First-principles data

At the optB88-vdW level, TiTaVNbO8 (Pmm2) (remark: doubtful: the cell and its end members may not have kept one structure) shows an energy of mixing from TiV2NbO8 and TiTa2NbO8 in the Pm structure of -16.07 meV/atom.